NbHSe2 [R3m]
functional: r2SCAN+rVV10
density: 6.16 g/cm³
energy above competing phases: -59 meV/atom
cohesive energy: 4.51 eV/atom

Bi1 I1 Sr1 [P2$_1$/m]
functional: r2SCAN+rVV10
density: 6.62 g/cm³
cohesive energy: 3.33 eV/atom
states at Fermi level: 0.048 per eV per atom

Cl5 Pb1 Pr1 [P-6m2]
functional: r2SCAN+rVV10
density: 4.70 g/cm³
energy above competing phases: 268 meV/atom

Ag2 Li1 Pt2 [R-3m]
functional: DFT (r2SCAN)
density: 13.30 g/cm³
energy above competing phases: 49 meV/atom
cohesive energy: 4.00 eV/atom
states at Fermi level: 0.32 per eV per atom

Ag3 O4 P1 [Pmn2$_1$]
functional: r2SCAN+rVV10
density: 6.45 g/cm³
cohesive energy: 4.29 eV/atom
experimental value: Ag3 O4 P1 (P-43n): density 6.37 g/cm³

As3 Rh4 Te5 [R3]
functional: DFT (r2SCAN)
density: 8.53 g/cm³
energy above competing phases: 36 meV/atom
cohesive energy: 3.98 eV/atom
states at Fermi level: 0.44 per eV per atom

rutile GeO$_2$
functional: DFT (r2SCAN)
density: 6.17 g/cm³
experimental value: density 6.239 g/cm³ (α, tetragonal, 293 K)

Au1 Cu1 Pd1 Zn1 [Pmmm]
functional: DFT-PBEsol
density: 12.84 g/cm³
states at Fermi level: 0.19 per eV per atom

P1 Pt1 Y2 [P6$_3$/mmc]
functional: DFT (r2SCAN)
density: 7.15 g/cm³
states at Fermi level: 0.529 per eV per atom

Ge1 O3 Sn1 [R-3]
functional: DFT (r2SCAN)
density: 5.15 g/cm³
energy above competing phases: 1 meV/atom
cohesive energy: 4.80 eV/atom

beta-LuAlB$_4$
functional: DFT (r2SCAN)
density: 6.95 g/cm³
energy above competing phases: -39 meV/atom
cohesive energy: 5.98 eV/atom
states at Fermi level: 0.11 per eV per atom

Al1 H2 N1 [P3m1]
functional: r2SCAN+rVV10
density: 1.86 g/cm³
energy above competing phases: 130 meV/atom
cohesive energy: 4.01 eV/atom

Ba1 Br1 N1 Sr1 [R-3m]
functional: r2SCAN+rVV10
density: 5.03 g/cm³
energy above competing phases: 8 meV/atom
cohesive energy: 4.13 eV/atom

Li2 Sn1 Y1 [Fm-3m]
functional: DFT (r2SCAN)
density: 4.74 g/cm³
energy above competing phases: 116 meV/atom
cohesive energy: 3.10 eV/atom
states at Fermi level: 0.33 per eV per atom

Cu1 Ge6 La2 [Amm2]
functional: DFT (r2SCAN)
density: 6.67 g/cm³
energy above competing phases: 67 meV/atom
cohesive energy: 4.38 eV/atom
states at Fermi level: 0.27 per eV per atom

BaZnO2 [P3121]
functional: r2SCAN+rVV10
density: 5.88 g/cm³
energy above competing phases: 7 meV/atom
cohesive energy: 4.71 eV/atom